First-principles data

## a-HfO2 with a surface OH coverage of 6.7 per nm², tetrakis(dimethylamido)hafnium adsorbed on a full inhibitor layer of methanesulfonic acid (bound by MeSO3H + OH* → CH3SO3* + H2O; 4.2 per nm²), 1.19 nm² cell
r2SCAN+rVV10 results
remark: one patch of a glass that a learned potential made
shortest distance from the molecule's Hf to an inhibitor's O: 2.39 Å
height of the precursor's Hf above the undisturbed layer's top heavy atom: 2.4 Å
net Bader charge of the adsorbed molecule: 0.00 e

## a-Si3N4 slab terminated by NH2 (4.3 nm⁻²) and NH (4.3 nm⁻²), trichloro(cyclopentadienyl)hafnium adsorbed on a full inhibitor layer of acetylacetone (enol) (bound by Hacac + NH2* → C5H7O2* + NH3; 3.4 per nm²), 1.16 nm² cell
r2SCAN+rVV10 results
remark: one patch of a glass that a learned potential made; the slab has a lower form
shortest distance from the molecule's Hf to an inhibitor's O: 2.16 Å
height of the precursor's Hf above the undisturbed layer's top heavy atom: 1.6 Å
net Bader charge of the adsorbed molecule: -0.08 e